Calculated properties

formula & symmetry & system & functional & remark & defect formation energy E^f for a mid-gap Fermi level [eV] \\
\hline
BaTe$_{4}$O$_{9}$ & C2/c, #15 & C at the O position, 8f (0.01, 0.5, 0.06), growth conditions giving the lowest defect formation energy & r2SCAN with HSE06 band edges & further charges may be stable & 5.42 \\
spinel magnesium scandium selenide & Fd$\bar{3}$m, #227 & antisite Sc on the Mg sublattice, optimal growth conditions for forming the defect & r2SCAN with HSE06 band edges & - & 0.00 \\